Computed values

DFT (r2SCAN) predicts that a neutral K vacancy in K3AuSe2 in R-3c (24-atom cell, from the pure elements) has a formation energy of 3.18 eV.

PET-OMAD-S (machine-learned potential) predicts that the neutral Va_S defect in Sc4PS4 in I4/m (supercell size: 36 atoms, reference: pure elements) has a formation energy of 4.30 eV.

DFT (r2SCAN) gives the neutral Va_Au defect in Au2Ag3 in C2/m (30-atom cell, Ag-rich growth conditions) a formation energy of 0.74 eV.

DFT (r2SCAN) gives the neutral Va_Ru defect (next to 6 Ru, 1 Sb and 7 Ti) in Ti5Ru6Sb in Immm (supercell size: 24 atoms, reference: pure elements) a formation energy of 1.92 eV.